We ran rev-vdW-DF2 on the band of the symmetric Si-O stretch of O bonded to two Si (mixed with the motion of the slab's own bonds; one mode per cell) at the reacting site after the step O-H* + SiPh(OMe)3 → O-SiPh(OMe)2* + MeOH on α-cristobalite SiO2(101) surface with 4.9 single silanol groups per nm² (1.6 nm² surface cell) (remark: the product may have lower forms) and found that its mean length of the stretching bonds is 1.626 Å.

When the band of the Hf-F stretch of F bonded to two Hf (3 modes per cell) on a-HfO2 (6.7 F/nm²) (1.2 nm² surface cell) is calculated with r²SCAN+rVV10 (remark: one small patch, and a learned potential made the glass), the mean length of the stretching bonds is 2.083 Å and the Cartesian force constant between the bond's two atoms (along the bond) is 8.5 eV/Å².

When the band of the Al-Cl stretch of Cl bonded to Al and Mo (2 modes per cell) at the reacting site after the step MoCl5 → MoCl4* + Cl* on bare Al(111) (1.1 nm² cell) is calculated with rev-vdW-DF2 (remark: the product may have lower forms), the mean length of the stretching bonds is 2.323 Å.

We ran rev-vdW-DF2 on the band of the O-H stretch of weakly hydrogen-bonded OH bonded to two Al (2 modes per cell) at the reacting site after the step O-H* + HfCl4 → O-HfCl3* + HCl on hydroxylated α-Al2O3(0001), with 15.3 bridging OH per nm² (1.4 nm² cell) (remark: the product may have lower forms) and found that its mean length of the stretching bonds is 0.976 Å.

When the band of the Hf-Cl stretch of Cl bonded to Hf (the lower in wavenumber of 2 such; one mode per cell) at the reacting site after the step S-H* + HfCl4 → S-HfCl3* + HCl on Ge(100)-(2×1) with coadsorbed SH and H (one pair per dimer, all SH along one edge of the dimer row) (1.3 nm² surface cell) is calculated with rev-vdW-DF2 (remark: the product may have lower forms), the mean length of the stretching bonds is 2.400 Å.

We ran r²SCAN+rVV10 on the band of the symmetric N-H stretch of hydrogen-bonded NH2 bonded to Hf and Si (one mode per cell) at the reacting site before the step N-HfCl3* + N2H4 → N-HfCl2(NHNH2)* + HCl (earlier: HfCl4 binds at N-H and loses Cl as HCl) on β-Si3N4(0001) with 6.0 NH2 and 6.0 NH per nm² (1.5 nm² cell) and found that its mean length of the stretching bonds is 1.021 Å, its Cartesian force constant between the bond's two atoms (along the bond) is 38.2 eV/Å² and its hydrogen-bond length from H to Cl is 2.29 Å.

We ran r²SCAN+rVV10 on the band of the Hf-Cl stretch of Cl bonded to Hf (the lower in wavenumber of 2 such; one mode per cell) at the reacting site before the step O-H* + O-HfCl3* → (O)2HfCl2* + HCl (earlier: HfCl4 binds at O-H and loses Cl as HCl) on amorphous InGaZnO4 surface carrying 6.9 × 10¹⁴ OH/cm² (1.2 nm² surface cell) (remark: one small patch, and a learned potential made the glass) and found that its mean length of the stretching bonds is 2.425 Å and its Cartesian force constant between the bond's two atoms (along the bond) is 8.4 eV/Å².

When the band of the C-C stretch of CH bonded to two C and Co (mixed with the bend of CH bonded to two C and Co; the higher in wavenumber of 2 such; 2 modes per cell) at the reacting site after the step CoCp(CO)2 → Co(C5H5)(CO)* + CO* on clean (110) surface of molybdenum (1.1 nm² surface cell) is calculated with PBEsol (remark: the product may have lower forms), the mean length of the stretching bonds is 1.432 Å.

We ran PBEsol on the band of the symmetric Si-Cl stretch of Cl bonded to Si (mixed with the Ge-Si stretch of Si bonded to three Cl and Ge; one mode per cell) at the reacting site after the step SiCl2(g) + Cl* → SiCl3* (at a surface Ge atom next to Si) on Si(001)-(2×1):Cl surface (2.4 nm² surface cell) (remark: the product may have lower forms) and found that its mean length of the stretching bonds is 2.043 Å.

We ran rev-vdW-DF2 on the band of the O-C stretch of CH3 bonded to O (one mode per cell) at the reacting site before the step OMe* → O* + CH3* (earlier: OMe is adsorbed alone) on clean (0001) surface of ruthenium (1.0 nm² surface cell) and found that its mean length of the stretching bonds is 1.439 Å.